Computed values

PBE0-D3(BJ)//ωB97X-D3(BJ) predicts that gaseous TiCl2(OtBu) (name: (tert-butoxo)dichlorotitanium) (remark: not checked against measurements) has a vertical ionization energy of 8.18 eV, an adiabatic ionization energy (AIE) of 7.86 eV, a vertical electron affinity of 0.77 eV, an adiabatic electron affinity of 1.27 eV and a vertical detachment energy (VDE) of the anion of 1.75 eV.